Computed values

r2SCAN run on PbAmF7 (P21) finished: me* = 0.98 mₑ
r²SCAN+rVV10 run on C6H34B20N2O2 (P-1) finished: me* = 27.00 mₑ